First-principles data

Crystal & Space group & Method & Magnetic moment [μB per atom] \\
\hline
orthorhombic Zr$_2$Cr$_3$Si$_5$ & Ima2 & DFT (r2SCAN) & 0.00 \\
cubic HfFeNi$_4$ & F-43m & DFT (r2SCAN) & 0.69 \\
tetragonal Mn$_7$OsIr$_2$Ga$_2$ & I-4m2 & DFT (r2SCAN) & 0.29 \\
NaBeSb & P63/mmc & DFT (r2SCAN) & 0.00 \\
trigonal Ag$_3$Sn$_6$As & P-3m1 & DFT (r2SCAN) & 0.00 \\
monoclinic Ga$_2$RuOS$_2$ & P2$_1$/c & r²SCAN+rVV10 & 0.00 \\
monoclinic Ta$_4$SnAs$_5$ & Cm & r²SCAN+rVV10 & 0.00 \\
Co2IrO4 & C2/m & r²SCAN+U & 0.14 \\